Task: estimate the ωB97M-V/SMD//B3LYP-D4 result for the first intermediate in HBr-induced Al–P bond rupture in water for an Al(OH)₂(H₂O)–PH₂ cluster representing AlP (3 further explicit waters, etchant at 1 mol/L, its parts already together, a path on which the metal first binds the new group; at this point: with the bond whole and no new group other than water on the metal).
Answer: Wiberg bond index of the Al–P bond to the leaving group 0.30, net atomic charge of the aluminum centre from intrinsic atomic orbitals 1.40 e and IAO partial charge of the leaving phosphorus atom 0.17 e